Computed values

We ran r2SCAN on wurtzite-derived MgGeN2 and found that its harmonic mean of the directional hole effective masses is 0.630 m_0.
We ran PBEsol+DMFT on a neutral O vacancy (3-fold site) in rhombohedral Bi2 Mn1 O6 Zn1 (R3) (periodic cell with 30 atoms) and found that its maximum long-time d-shell magnetic moment in the paramagnetic phase is 3.587 Bohr magnetons and its largest instantaneous d-shell magnetic moment is 3.728 Bohr magnetons.